Computed values

the gas-phase dissociation SiH(OEt) → Si(OEt) + H was studied in ωB97M-V//ωB97X-D3(BJ) (remark: not checked against measurements), where its BDE(0 K) equals 3.22 eV.

the reaction CF<sub>2</sub>Br(g) → CFBr(g) + F(g) was studied in PBE0-D3(BJ)//ωB97X-D3(BJ) (remark: not checked against measurements), where its BDE(0 K) equals 4.21 eV.

the gas-phase dissociation SO2I2 → SOI2 + O was studied in PBE0-D3(BJ)//ωB97X-D3(BJ) (remark: not checked against measurements), where its BDE(0 K) equals 3.96 eV.

Within ωB97M-V//ωB97X-D3(BJ), the gas-phase dissociation tmeda → CH3NCH2CH2N(CH3)2 + CH3 (parent molecule: tetramethylethylenediamine) (remark: not checked against measurements) is found to have a BDE(0 K) of 3.26 eV.

Within ωB97M-V//ωB97X-D3(BJ), the gas-phase dissociation TiCl3(OAc) → TiCl3 + OAc (remark: not checked against measurements) is found to have a BDE(0 K) of 3.90 eV.

the reaction Sn(O<sub>2</sub>CH)<sub>2</sub>(g) → Sn(O<sub>2</sub>CH)(g) + O<sub>2</sub>CH(g) was studied in PBE0-D3(BJ)//ωB97X-D3(BJ) (remark: not checked against measurements), where its BDE(0 K) equals 4.07 eV.

Within PBE0-D3(BJ)//ωB97X-D3(BJ), the reaction CHF<sub>2</sub>OCH<sub>3</sub>(g) → CHF<sub>2</sub>OCH<sub>2</sub>(g) + H(g) (parent molecule: difluoromethyl methyl ether) (remark: not checked against measurements) is found to have a BDE(0 K) of 4.08 eV.

the gas-phase dissociation ReO2(OMe) → ReO(OMe) + O was studied in PBE0-D3(BJ)//ωB97X-D3(BJ) (remark: not checked against measurements), where its BDE(0 K) equals 6.83 eV.

Within ωB97M-V//ωB97X-D3(BJ), the gas-phase dissociation FeCpCl(CO)2 → FeCp(CO)2 + Cl (remark: not checked against measurements) is found to have a BDE(0 K) of 3.08 eV.

Within PBE0-D3(BJ)//ωB97X-D3(BJ), the gas-phase dissociation MnBr(CO) → Mn(CO) + Br (remark: not checked against measurements; a ligand is only loosely held, with no true bond) is found to have a BDE(0 K) of 3.91 eV.

the reaction C<sub>2</sub>H<sub>5</sub>F(g) → CH<sub>2</sub>F(g) + CH<sub>3</sub>(g) (parent molecule: fluoroethane) was studied in B2GP-PLYP-D3(BJ)//ωB97X-D3(BJ) (remark: not checked against measurements), where its BDE(0 K) equals 3.83 eV.

the gas-phase dissociation BMe(NH3) → B(NH3) + CH3 was studied in B2GP-PLYP-D3(BJ)//ωB97X-D3(BJ) (remark: not checked against measurements), where its BDE(0 K) equals 3.65 eV.

Within PBE0-D3(BJ)//ωB97X-D3(BJ), the reaction AlHFCl(g) → AlFCl(g) + H(g) (remark: not checked against measurements) is found to have a BDE(0 K) of 3.39 eV.

the gas-phase dissociation TeMeCl → TeMe + Cl was studied in ωB97M-V//ωB97X-D3(BJ) (remark: not checked against measurements), where its BDE(0 K) equals 2.60 eV.

Within CCSD(T)//ωB97X-D3(BJ), the reaction RuCl(CO)<sub>3</sub>(g) → RuCl(CO)<sub>2</sub>(g) + CO(g) (remark: not checked against measurements) is found to have a BDE(0 K) of 1.16 eV.

the gas-phase dissociation Sb(OMe)2 → Sb(OMe) + OCH3 was studied in PBE0-D3(BJ)//ωB97X-D3(BJ) (remark: not checked against measurements), where its BDE(0 K) equals 2.70 eV.

the gas-phase dissociation SiH(NMe2)3 → SiH(NMe2)2 + NMe2 was studied in B2GP-PLYP-D3(BJ)//ωB97X-D3(BJ) (remark: not checked against measurements), where its BDE(0 K) equals 4.11 eV.

Within r2SCAN-D4//ωB97X-D3(BJ), the gas-phase dissociation OtBu → tBu + O (parent molecule: tert-butoxyl radical) (remark: not checked against measurements) is found to have a BDE(0 K) of 3.90 eV.

Within B2GP-PLYP-D3(BJ)//ωB97X-D3(BJ), the gas-phase dissociation RuCl2(NH2) → RuCl(NH2) + Cl (remark: not checked against measurements) is found to have a BDE(0 K) of 3.18 eV.

Within B2GP-PLYP-D3(BJ)//ωB97X-D3(BJ), the loss of one Ni atom from Ni(O<sub>2</sub>CH) to give O<sub>2</sub>CH in the gas phase (remark: not checked against measurements) is found to have a BDE(0 K) of 4.22 eV.

Within B2GP-PLYP-D3(BJ)//ωB97X-D3(BJ), the gas-phase dissociation SiI(OMe) → Si(OMe) + I (remark: not checked against measurements) is found to have a BDE(0 K) of 3.14 eV.

the gas-phase dissociation Et2S → CH3CH2SCH2CH2 + H (parent molecule: diethyl sulfide) was studied in ωB97M-V//ωB97X-D3(BJ) (remark: not checked against measurements), where its BDE(0 K) equals 4.25 eV.

the gas-phase dissociation InMe2(NC4H8) → InMe2 + NC4H8 (ligand: pyrrolidino) was studied in ωB97M-V//ωB97X-D3(BJ) (remark: not checked against measurements), where its BDE(0 K) equals 2.65 eV.

the reaction MoCl<sub>2</sub>(CO)<sub>3</sub>(g) → MoCl(CO)<sub>3</sub>(g) + Cl(g) was studied in r2SCAN-D4//ωB97X-D3(BJ) (remark: not checked against measurements; a ground state's spin is unsure), where its BDE(0 K) equals 3.11 eV.

the gas-phase dissociation CF3CH=CHF → CF3 + CHF=CH (parent molecule: (E)-1,3,3,3-tetrafluoropropene) was studied in CCSD(T)//ωB97X-D3(BJ) (remark: not checked against measurements), where its BDE(0 K) equals 4.79 eV.

Within PBE0-D3(BJ)//ωB97X-D3(BJ), the reaction BH<sub>2</sub>(PH<sub>3</sub>)(g) → BH<sub>2</sub>(g) + PH<sub>3</sub>(g) (remark: not checked against measurements) is found to have a BDE(0 K) of 1.71 eV.

Within PBE0-D3(BJ)//ωB97X-D3(BJ), the reaction CH<sub>3</sub>Cl(g) → CH<sub>2</sub>Cl(g) + H(g) (remark: not checked against measurements) is found to have a BDE(0 K) of 4.04 eV.

the gas-phase dissociation SnMe3(OAc) → SnMe2(OAc) + CH3 was studied in ωB97M-V//ωB97X-D3(BJ) (remark: not checked against measurements), where its BDE(0 K) equals 2.98 eV.

Within B2GP-PLYP-D3(BJ)//ωB97X-D3(BJ), the gas-phase dissociation Zr(NMe2)2(OH) → Zr(NMe2)2 + OH (remark: not checked against measurements; a ground state's spin is unsure) is found to have a BDE(0 K) of 5.68 eV.

the reaction Ta(CF<sub>3</sub>)F<sub>4</sub>(g) → TaF<sub>4</sub>(g) + CF<sub>3</sub>(g) was studied in PBE0-D3(BJ)//ωB97X-D3(BJ) (remark: not checked against measurements), where its BDE(0 K) equals 2.55 eV.

Within ωB97M-V//ωB97X-D3(BJ), the gas-phase dissociation MoO(NH2)2 → MoO(NH2) + NH2 (remark: not checked against measurements; a ground state's spin is unsure) is found to have a BDE(0 K) of 3.70 eV.

the reaction C<sub>2</sub>H<sub>3</sub>F(g) → CHF(g) + CH<sub>2</sub>(g) (parent molecule: fluoroethylene) was studied in ωB97M-V//ωB97X-D3(BJ) (remark: not checked against measurements), where its BDE(0 K) equals 6.93 eV.